{"formula": "Au4Pd4Ba3", "sg": "I-42m", "case": "N_i^0, 33-atom cell, from the pure elements", "xc": "PBEsol", "energy of formation [eV]": 1.20}
{"formula": "SrP4", "sg": "P2_1/c", "case": "P_i^0, 30-atom cell, P-rich", "xc": "PET-OMat-S+D3(BJ) (machine-learned potential)", "energy of formation [eV]": 0.74}
{"formula": "Ga2In3Y3N8", "sg": "Pm", "case": "Va_N^0 (site 5 of 8), 32-atom cell, from the pure elements", "xc": "SevenNet-0+D3(BJ) (machine-learned potential)", "energy of formation [eV]": 1.86}
{"formula": "SnPd2Sr5", "sg": "Fmmm", "case": "Sn_Pd^0, 32-atom cell, from the pure elements", "xc": "PET-MAD-S 1.6 (machine-learned potential)", "energy of formation [eV]": -0.28}
{"formula": "Zn4Mg3O7", "sg": "C2", "case": "Va_Mg^0 (site 2 of 2), 28-atom cell, from the pure elements", "xc": "HSE06", "remark": "doubtful: it includes the strain energy of another functional's geometry", "energy of formation [eV]": 9.49}
{"formula": "PtWNb14", "sg": "Cmmm", "case": "Va_Nb^0 (site 3 of 6), 32-atom cell, from the pure elements", "xc": "r2SCAN+D3(BJ)", "energy of formation [eV]": 3.62}
{"formula": "Al2InAs3", "sg": "Cmc2_1", "case": "Va_As^0 (next to 3 Al and 1 In), 36-atom cell, from the pure elements", "xc": "MS0", "remark": "doubtful: it includes the strain energy of another functional's geometry", "energy of formation [eV]": 4.14}
{"formula": "Al7Ti6", "sg": "R-3m", "case": "Al_Ti^0 (16-fold site), 52-atom cell, Ti-rich", "xc": "MS-B86bl", "remark": "doubtful: it includes the strain energy of another functional's geometry", "energy of formation [eV]": 1.86}
{"formula": "hexagonal Li3Sb", "case": "Va_Li^0 (9-fold site), under +2.4% of biaxial strain in the (0001) plane, 24-atom cell, Sb-rich", "xc": "WC", "remark": "doubtful: it includes the strain energy of another functional's geometry", "energy of formation [eV]": 0.86}
{"formula": "GaCu2AgS4", "sg": "Pmn2_1", "case": "Va_Ga^0, 32-atom cell, from the pure elements", "xc": "optB88-vdW", "remark": "doubtful: it includes the strain energy of another functional's geometry", "energy of formation [eV]": 3.54}
{"formula": "I", "sg": "P2/c", "case": "I_i^0, 32-atom cell, from the pure elements", "xc": "HSE06+D3(BJ)", "remark": "doubtful: it includes the strain energy of another functional's geometry", "energy of formation [eV]": 1.56}
{"formula": "PtNi5Al6", "sg": "Pmmm", "case": "neutral Ni vacancy (site 3 of 3), 24-atom cell, from the pure elements", "xc": "MS-B86bl", "remark": "doubtful: it includes the strain energy of another functional's geometry", "energy of formation [eV]": 1.13}
{"formula": "TaZr2Ge2", "sg": "P4/mbm", "case": "Va_Ta^0, 40-atom cell, from the pure elements", "xc": "PET-MAD-S 1.6 (machine-learned potential)", "energy of formation [eV]": 1.72}
{"formula": "CoRh5Mg2B2", "sg": "P4/mbm", "case": "Va_Co^0, 40-atom cell, from the pure elements", "xc": "optPBE-vdW", "remark": "doubtful: it includes the strain energy of another functional's geometry", "energy of formation [eV]": 0.66}
{"formula": "GeSe2", "sg": "I-42d", "case": "Va_Se^0, 30-atom cell, Ge-rich", "xc": "AM05", "remark": "doubtful: it includes the strain energy of another functional's geometry", "energy of formation [eV]": 0.84}
{"formula": "CoIrW2", "sg": "P4/mmm", "case": "Va_Co^0, 32-atom cell, from the pure elements", "xc": "PBEsol", "energy of formation [eV]": 3.21}